Computed values

HSE06 gives N_O in Mo(110)/m-HfO₂(010)/Mo(110) (O excess of 5.6 nm⁻²) (7.3 Å from the electrode's outer plane at interface 1, in the monoclinic HfO2, at a site bonded to 3 Hf, 9.4×10¹³ per cm²) (remark: one site in one model) an equilibrium defect charge state at the electrode's Fermi level of -1 e, a number of electrons transferred from the defect to the electrode (Bader) of -0.40, a minimum bond length at the N atom (N–Hf bond) of 1.99 Å and a Bader charge on N of -1.70 e.
CCSD(T)//ωB97X-D3(BJ) gives the gas-phase reaction Al(CH3)3 + Si(O)(OSiH3)3 → Al(CH2)(CH3)2 + Si(OH)(OSiH3)3 (second reactant: a molecular model of a non-bridging oxygen, which is an Si-O radical; surface modeled: silica) (remark: not checked against measurements; the pair has a much lower bound form, so the molecule may stay on the site instead) a ΔrH(298 K) of -107.6 kJ/mol.
r2SCAN+rVV10 gives SiH₂/RuAl(110), clean surface (coverage 1.00 per nm², intact) (remark: this method missed its lab check; at best metastable, as a reacted form is lower in r2SCAN+rVV10) an electronic adsorption energy ΔE_ads, exothermic negative of -4.34 eV.
PBEsol gives wurtzite ZnO with Mg on 66.7% of the cation sites ((0001) film at +2% biaxial strain, one quasi-random Mg32Zn16O48 cell) (remark: not checked against measurements) a static dielectric constant perpendicular to c at fixed strain of 6.84 and a clamped static relative permittivity along the c axis of 9.03.
r2SCAN+rVV10//rev-vdW-DF2 predicts that the sublimation 1/2 Zr2(thd)2(OiPr)6(s) → ZrC20H40O5(g) (molecular crystal, space group P-1, 1 formula unit per primitive cell, an ordered model of a disordered crystal) (remark: the same calculation in rev-vdW-DF2 missed its lab check on differences between like compounds) has an E_sub (no ZPE or thermal corrections) of 208.3 kJ/mol and a Δ_subH at 298 K of 204.1 kJ/mol.
r2SCAN gives interstitially incorporated In in amorphous Ta₄N₅ (relaxed from the largest voids, mean over sites) (remark: this method missed its lab check; a learned potential made the glass; other atoms move most in some hops; the glass settled further at some sites; single hops understate the barrier to diffusion) a migration barrier of the lowest-energy single hop, relative to its starting site of 1.71 eV and an insertion energy at the transition state of the easiest hop, with respect to bulk In of 3.48 eV.
rev-vdW-DF2 gives As in place of one Pt atom 2.3 Å below the Pt(111) surface a height of As relative to the top atomic plane of the clean surface of -1.83 Å, an As displacement from the ideal lattice site of 0.47 Å, a d_min(As–Pt) of 2.54 Å, a partial charge on As from Bader analysis of 0.64 e and a maximal displacement magnitude among host atoms of 0.12 Å.
HSE06 on r2SCAN geometries gives an O atom (bonded to 2 In, 1 Ga and 1 Zn; 3.34 Å from the defect) at an O vacancy (charge 0; the missing O was bonded to 1 In, 1 Ga and 1 Zn; nearest metals Ga at 1.8 Å, In at 2.1 Å, Zn at 2.4 Å, Ga at 2.8 Å and Ga at 3.2 Å) in am-InGaZnO₄ (remark: such values missed their lab check; a learned potential made the glass; it may ionize in a larger cell) a C_Q (e²qQ/h) of ¹⁷O of -2.05 MHz.
r2SCAN gives an O atom (bonded to 4 In; 3.81 Å from the defect) at an O vacancy holding one H (charge +1; as H on metal; the missing O was bonded to 4 In; nearest metals In at 2.1 Å, In at 2.2 Å, In at 2.3 Å, In at 2.6 Å and In at 3.5 Å) in non-crystalline In–Ga–Zn oxide with [In]:[Ga]:[Zn] = 10:1:1 (remark: not checked against measurements; a learned potential made the glass; without the cell's charged background, about 0.2 eV higher per unit of positive charge; with the core hole its sign may differ) an initial-state O 1s core-level shift (CLS) from the mean O binding energy in the defect-free film of 0.20 eV and an O 1s binding energy shift in the initial-state approximation, relative to the same atom without the defect of -0.54 eV.
optB88-vdW on rev-vdW-DF2 geometries gives an ordered monolayer of the amine C4H11N (R-NH2 → RNH2*, R = butyl) on unmodified molybdenum (110) (3.58 molecules per nm², 1 per cell) (remark: this kind of calculation missed its lab check; such changes were mostly too negative; noisy by about 0.05 eV) a work function change upon coating of -2.36 eV.
HSE06 predicts that an O vacancy in a stack of monoclinic HfO₂(010) sandwiched between W(110) electrodes, with an excess of 5.6 O per nm² (7.3 Å from the electrode's outer plane at interface 2, in the monoclinic HfO2, at a site bonded to 3 Hf, 9.4×10¹³ per cm²) (remark: one site in one model; not checked against measurements) has a formation energy with EF at the electrode Fermi level, relative to O₂ molecules of 6.42 eV, an O scavenging energy with the electrode interior taking up this site's O interstitially (negative = energy gain) of 6.98 eV and a ΔE for O transfer from this site to the nearest interface (negative = exothermic) of 2.76 eV.
RPBE + dilute-defect thermodynamics with r2SCAN vibrations predicts that interstitial Ta (Taᵢ) in Ta₂Si (I4/mcm, no. 140) (in an open site, not as a dumbbell, lowest such form found) (remark: not checked against measurements) has a log10 of the equilibrium defect concentration per lattice site at 400 °C in the stoichiometric crystal of -55.0, a log10 of the equilibrium defect concentration per lattice site at 400 °C with 0.2 at.% excess Si of -59.7 and a log10 of the equilibrium defect concentration per lattice site at 400 °C with 0.2 at.% excess Ta of -48.4.